bare Ta(110) slab, Si atom (in SiH; bonded to H, and to 4 Ta of the surface) of the adsorbed product of the step SiH3* → SiH2* + H* (earlier: SiH4 dissociates at its bond to H), coverage = 0.81/nm2; r2SCAN+rVV10 (remark: the product may have lower forms); d(Si–H) 1.49 Å; minimum Si–Ta bond distance to the substrate 2.50 Å; max. Si-Ta bond length (adsorbate-substrate) 3.00 Å; z coordinate relative to the highest non-hydrogen atom of the slab without adsorbate 1.8 Å
PH3 on As-dimer-terminated GaAs(100)-(2×2) with an H coverage of one per dimer, intact molecule, surface coverage 0.78 nm^-2; r2SCAN+rVV10; slab deformation energy 0.00 eV; adsorbate distortion energy 0.00 eV; interaction energy between the deformed adsorbate and the deformed surface -0.30 eV; nonlocal correlation contribution to the adsorption energy (dispersion) -0.16 eV; adsorption ΔZPE 0.04 eV; top harmonic vibrational wavenumber of the adsorbate 2405 cm-1
rearranged form of bare monoclinic ZrO2(001), after replacing 0.9 O per nm² by S, reaction O(surface) + H2S(g) → S(surface) + H2O(g), simulation cell with a 1.07 nm² cross-section parallel to the surface; rev-vdW-DF2//r2SCAN+rVV10 (remark: not checked against measurements); average reaction energy from zero to this coverage -0.26 eV
monoclinic HfO2, pair made of Sn replacing Hf and Ta replacing Hf, total magnetic moment 0 μB for q = +1 and 1 μB for q = 0, metastable configuration at q = 0; r²SCAN (remark: one charge is never the lowest (negative U); the host also self-traps holes; such energies were too low in their lab check); vertical emission energy for radiative capture of a hole by the defect in charge state 0 2.62 eV; vertical excitation energy from the VBM to the defect level, initial charge state +1 4.47 eV
the aqueous oxidation of the Ge-Si bond of Ge(SiH3)(OH)2-SiH3 (a cluster model of SiGe) by H2O2 with NH3, 3 further explicit waters, etchant at 1 mol/L, its parts already together, multistep oxidation; LC-ωPBE-D3(BJ)/SMD//B3LYP-D4 (remark: this method missed its lab check; the change with temperature is unreliable; ωB97M-V's barriers for Ge and SiGe are far above those from measured etch rates); log10 k (Eyring, per bond, k in s⁻¹, 80 °C, 1 M preassociated etchant) -0.5
rutile SnO2, pair made of Al replacing Sn and F replacing O, charge +1, spin 1/2, about Cs symmetry, nucleus: Sn with 6 O at 2.05 to 2.11 Å, 4.62 Å from the atom with the most spin, mean of 2 alike; PBEsol on HSE06 geometries; spin density integrated over the atom's Voronoi cell -0.001 electrons
aqueous cleavage of the Si-O bond of Si(C(CH3)3)(OH)2-OSiH3 (a cluster model of a low-k film or a silane's monolayer) by acid hydrolysis with H3O⁺, microsolvated by 3 extra waters, 1 mol/L etchant, associative route; r2SCAN-D4/SMD//B3LYP-D4 (remark: this method missed its lab check; the change with temperature is unreliable; probably too high, as the hydronium must stay beside the bond); log₁₀(k_TST/s⁻¹) per bond (80 °C, [etchant] = 1 M) -3.9; log₁₀(k_TST/s⁻¹) per bond (160 °C, [etchant] = 1 M) -2.8
bare Mo(110), surface Mo atom (bonded to 10 Mo, and to 2 C of the adsorbate; level with the adsorbate-free surface's top heavy atom; one of 2 alike) beside intact adsorbed MgCp2, coverage 0.89 per nm²; r2SCAN ΔSCF on r2SCAN+rVV10 geometries (remark: its lab check passed, but had no case like this; partly dissociated, with a bond stretched by over 18%); binding energy of the Mo 3d5/2 photoemission line (zero at the Fermi level, calibrated using one measured line) 227.62 eV; Mo 3d5/2 core-level shift with respect to the substrate line -0.27 eV; initial-state contribution to the substrate-referenced molybdenum 3d5/2 binding-energy shift -0.24 eV; final-state relaxation term in BE(Mo 3d5/2) − BE(substrate Mo 3d5/2) -0.03 eV
diffusion of W along the boundary of a Σ7 (321)[-111] symmetric tilt bicrystal of fcc Rh; RPBE (remark: the same calculation in r2SCAN missed its lab check); ΔE for moving the solute from its most stable bulk Rh site to the segregation site (negative = downhill) -0.03 eV
cubic AlAs, pair made of an Al monovacancy and H in an interstitial position, charge 0, C3v symmetry, local vibrational mode: the highest of 2, mainly a stretch of As-H; PBEsol at r2SCAN's lattice (remark: the ground state's spin is unsure); harmonic mode frequency ω (64-site supercell, Brillouin zone sampled at one point) 2029 cm-1
CH3CH(CH3)CH3* on Al/Cu-terminated η2-CuAl(001), Miller indices in the b < c < a setting; rev-vdW-DF2; internal C-C bond length of the adsorbate 1.53 Å
the reaction CH3CH2OH* → CH3CHOH* + H* on Ru(0001) precovered with 1.9 (MeCp) per nm², 1.59 nm² cell; RPBE//rev-vdW-DF2 (remark: the reactant is unbound in this method, so this means little); ETS − EIS, with the adsorbed reactant as initial state 0.98 eV
interstitial O near the a-ZrO2/a-Al2O3 interface, d = 0.9 Å from interface 1 into a-Al2O3, first shell: 2 Al / 1 Zr (charge +2), 3 Al (charge -2); TASK (remark: one site in one model; shallow levels aren't counted; the defect moves or rebonds away from this site; its depth differs with its charge); q(EF = E_VBM), a-ZrO2 2 e; thermodynamically stable charge state for EF at the a-ZrO2 CBM -2 e
bixbyite In2O3 in Ia-3, pair made of Si replacing In and Ti replacing In, charge +2, C1 symmetry, local vibrational mode: the 3rd highest of 5 found about its light atoms; HSE06 at r2SCAN's lattice (remark: its lab check passed, but had no case like this); wave number within the harmonic approximation 757 cm-1
a single Rh adatom at a close-packed step of Nb(110); transition-state theory on PBEsol (remark: the same calculation in r2SCAN+rVV10 missed its lab check on barriers; the prefactor is assumed, and may be tenfold off); push-out rate per path for descending the step at 25 °C 1200 s⁻¹; push-out rate per path for descending the step at 100 °C 83000 s⁻¹; push-out rate per path for descending the step at 250 °C 1e+07 s⁻¹; push-out rate per path for descending the step at 400 °C 1.4e+08 s⁻¹
antipolar orthorhombic (Pbca) Hf0.5Zr0.5O2 with Mg on 3.12% of the cation sites, compensating vacancies on 1.56% of the O sites and uncompensated vacancies on 1.56% of the O sites, stress-free, one quasi-random Zr16Hf15MgO62 cell; PBEsol (remark: not checked against measurements); total energy difference with respect to the polar Pca2_1 polymorph -8.9 meV per formula unit
a-In–Ga–Zn–O with cation ratio In:Ga:Zn = 1:4:1, O atom (bonded to 3 Ga; 2.67 Å from the defect) at an O vacancy holding two H (charge +2; as one H on metal and a hydroxyl; the missing O was bonded to 2 Ga and 1 Zn; nearest metals Ga at 1.8 Å, Ga at 1.9 Å, Zn at 2.6 Å, Ga at 2.9 Å and Ga at 3.7 Å); r²SCAN (remark: such values missed their lab check; a learned potential made the glass); ¹⁷O NMR quadrupolar coupling parameter C_Q 5.92 MHz; ηQ 0.26
gaseous AlF3(NCMe), name: (acetonitrile)trifluoroaluminium; binary-encounter-Bethe (BEB) theory on Hartree-Fock orbitals with an ωB97M-V threshold (remark: not checked against measurements; its ionization threshold is unsure); total cross section for ionization by electron impact at 15 eV 0.0786 Å²; total cross section for ionization by electron impact at 20 eV 1.39 Å²
wurtzite GaN in P63mc, pair made of Be replacing Ga and In replacing Ga, charge 0, spin 1/2, about C1 symmetry, nucleus: Ga with 4 N at 1.93 to 1.96 Å, 1.94 Å from the atom with the most spin; r2SCAN on HSE06 geometries; ⁶⁹Ga quadrupolar coupling constant CQ 13.8 MHz; spin density integrated over the atom's Voronoi cell -0.006 electrons
monoclinic (P21/c) ZrO2 with La on 9.38% of the cation sites and V on 9.38% of the cation sites, stress-free, one quasi-random Zr26La3V3O64 cell; HSE06 on r2SCAN+rVV10 geometries (remark: not checked against measurements; the polar phase is strongly distorted); offset of the highest occupied level from that of the polar Pca2_1 phase, aligned at the anions -0.03 eV; conduction band edge relative to that of the polar Pca21 phase, with levels aligned at the anions -0.02 eV
adsorbed OH on clean GaSb(110), intact molecule, surface coverage 0.63 nm^-2; r2SCAN+rVV10; shortest adsorbate–surface O–Ga distance 1.81 Å; largest change in O–H bond distance upon adsorption -0.009 Å
amorphous In-Zn oxide (In:Zn = 2:1), Zn atom (with a share of the trapped electrons; neighbours O at 1.89, 1.90 and 2.01 Å; nearest metal In at 2.73 Å; 2.32 Å from the defect) at interstitial H (charge -1; as a hydroxyl; nearest metals Zn at 2.3 Å, Zn at 2.4 Å, Zn at 2.7 Å, In at 2.7 Å and In at 3.0 Å); LAK ΔSCF on r2SCAN geometries (remark: not checked against measurements; a learned potential made the glass; it may ionize in a larger cell; metals trap two of the electrons, and in HSE06 such forms are almost never as stable as charge +1; without the cell's charged background, about 0.2 eV higher per unit of positive charge); zinc 2p core-level binding energy minus its mean value in the film without defects -0.59 eV
gallium zinc oxide (amorphous, 5 Ga per 1 Zn), O atom (neighbours Ga at 1.81 Å (which has 4 O), Ga at 1.91 Å (3 O), Zn at 1.94 Å (4 O); 3.16 Å from the defect) at an O vacancy (charge 0; the missing O was bonded to 3 Ga; nearest metals Ga at 1.6 Å, Ga at 1.6 Å, Ga at 2.9 Å, Zn at 3.7 Å and Ga at 3.7 Å), broadened by 1 eV, energy scale aligned to the experimental peak of ZnO; r2SCAN with a full core hole (remark: such values missed their lab check; a learned potential made the glass); O K-edge absorption onset at a cross section of 0.25 Mb 532.29 eV; O K-edge XAS centroid (528–548 eV) 538.78 eV; O K-edge XAS peak position (1st of 3 peaks) 534.5 eV; energy position of oxygen K-edge XANES peak 2 of 3 538.5 eV; hν at O K-edge XAS peak 3 of 3 544.3 eV
Ni2Si in Pnma, self-supporting film (orientation (010), thickness 0.92 nm), 5-layer slab at 300 K, current in the [100] direction; r²SCAN (remark: not checked against measurements); Sharvin conductance per width GSh/W at a Fermi-level offset of -0.2 eV 4.93 G₀/nm; Sharvin conductance per width GSh/W at a Fermi-level offset of -0.1 eV 5.13 G₀/nm; Sharvin conductance per width GSh/W at a Fermi-level offset of +0.1 eV 9.68 G₀/nm; Sharvin conductance per width GSh/W at a Fermi-level offset of +0.2 eV 9.47 G₀/nm
an N dangling bond (backed by two Si) with S in place of the N near the interface of Si3N4 on the polar faces of GaN, 2.5 Å into the amorphous Si3N4 from interface 2, the N face, (000-1), of GaN against Si3N4; TASK (remark: one site in one model; the glass itself may hold the carrier; the same calculation in HSE06 missed its lab check); Fermi level position above the GaN VBM where the stable charge state changes between +2 and 0 0.87 eV
octafluorocyclobutane adsorbed on amorphous Al2O3 with 7.2 F per nm², intact molecule, surface coverage 0.90 nm^-2; r2SCAN+rVV10 (remark: not checked against measurements; one small patch, and a learned potential made the glass; the surface is metastable, as it has a lower form); adsorption energy (negative if bound) -0.60 eV
InAlP2 in P-4m2, Fe on In's site, with the pure elements as reservoirs; rev-vdW-DF2 with HSE06 band edges (remark: not checked against measurements); E_form (EF at midgap) 1.25 eV; most stable charge state with the Fermi level at midgap -1 e
reaction CO* → C* + O* on Al-terminated γ-TiAl(110) precovered with 17.5 Al per nm², 1.37 nm² of surface per periodic cell; rev-vdW-DF2 (remark: not checked against measurements); ΔE_rxn (species adsorbed separately) -1.73 eV
α-cristobalite SiO2(101) with 4.9 single silanols per nm², reaction O-Mg(C5H5)* + H2 → O-MgH* + CpH (co-reactant's ligand exchange; following O-H* + MgCp2 → O-Mg(C5H5)* + CpH; the grafted Mg is bonded to one O and one OH of the surface), 1.63 nm² cell; r2SCAN+rVV10; post-reaction bond distance R(Mg-H) of the newly formed bond 1.74 Å
a-In–Ga–Zn–O with cation ratio In:Ga:Zn = 3:1:2, O atom (bonded to 1 In, 1 Ga and 1 Zn; 3.06 Å from the defect) at an O vacancy with one H 2.1 Å away (charge -1; as H on metal; the missing O was bonded to 3 In; the metals nearest to the vacant site are In at 1.8 Å, In at 2.1 Å, In at 2.5 Å, In at 3.7 Å and In at 3.7 Å); r²SCAN (remark: such values missed their lab check; a learned potential made the glass; the structure isn't a minimum in HSE06; it may ionize in a larger cell; metals trap two of the electrons, and in HSE06 such forms are almost never as stable as charge +1); ¹⁷O NMR quadrupolar coupling parameter C_Q -4.48 MHz; ηQ 0.79
F at a subsurface interstitial site of the Si-terminated C49-TiSi2(021) surface, axes a < c < b, 1.2 F atoms/nm², most stable site 2.37 to 4.73 Å deep; rev-vdW-DF2 (remark: the real surface would probably be partly covered by its own adatoms; metastable, as a structure with a displaced host atom lies lower); maximum host-atom displacement Δr_max 0.75 Å; host deformation energy 1.97 eV
the gas-phase dissociative ionization e⁻ + GeMe(OMe)2 → Ge(OMe)2⁺ (rearranged) + CH3 + 2 e⁻; CCSD(T)//ωB97X-D3(BJ) (remark: not checked against measurements); thermochemical threshold at 0 K 9.97 eV